AlAu2Pd3 (space group Cmmm), biaxial ε_∥ = -2%, (001) plane by DFT-PBEsol -> density of states N(E) averaged over approximately E_F ± 0.4 eV 0.322 states/eV per atom, energy relative to the unstrained structure 3.792 meV atom⁻¹, average in-plane normal stress (+ tensile, − compressive) -1.987 GPa
PbNiAg2O4 (space group P2/m) by hybrid DFT (HSE06) (remark: not the ground state) -> atomic volume 14.1 A^3/atom
SnHfSe4 (space group P-3m1), (0001) biaxial strain, ε_∥ = +2%, ε_⊥ = 0 by r²SCAN+D3(BJ) -> energy relative to the unstrained structure 8.950 meV atom⁻¹, average in-plane normal stress (+ tensile, − compressive) 2.724 GPa
MnCr3 (space group Cmcm), constrained to the Cr3Ru lattice by DFT-PBEsol -> density of states N(E) averaged over approximately E_F ± 0.2 eV 1.332 states/eV per atom
Be3Pb3S2Se4 (space group Cm) by DFT (r2SCAN) -> calculated density 5.659 g/cm³, mean distance to the closest neighbouring atom 2.335 Å, a 15.22 Å, lattice constant b 3.840 Å, unit-cell parameter c 10.33 Å, interaxial angle β in the conventional cell 91.05 deg
HfZr3Sb2As2 (space group P-6m2) by rMS-RPBEl -> density of states N(E) averaged over approximately E_F ± 0.4 eV 0.298 states/eV per atom
Zn4K2Cs2Sb3P (space group Cm), uniaxial [001] strain of +1.6% by hybrid DFT (HSE06) -> theoretical min. direct gap 0.684 eV, energy relative to the unstrained structure 1.805 meV atom⁻¹, σ (uniaxial, tension positive) 1.128 GPa
Pt7V6 (space group R-3m) by DFT (r2SCAN) (remark: doubtful) -> atomic volume 15.5 A^3/atom
Sr2NaO2I (space group R-3m), on the lattice of Sr2AgO2I by hybrid DFT (HSE06) -> theoretical min. direct gap 2.711 eV
NbAg3O4 (space group I-42m) by DFT (r2SCAN) -> theoretical min. direct gap 0.809 eV
Pb2HgSe2Cl2 (space group C2/m) by DFT-PBEsol -> atomic volume 30.5 A^3/atom
TaTl2SBr5 (space group I4mm) by PET-OMAD-S (machine-learned potential) -> softest optical mode frequency at q = 0 (negative if unstable) -36.33 cm^-1